DFT results

CH$_{3}$CH(CH$_{3}$)N(ads) → CH$_{3}$C(CH$_{3}$)N(ads) + H(ads) on Al-terminated θ-phase CuAl$_{2}$(001) / RPBE//rev-vdW-DF2 (remark: not checked against measurements) / reaction energy E$_{rxn}$, non-interacting separate adsorbates: 0.93 eV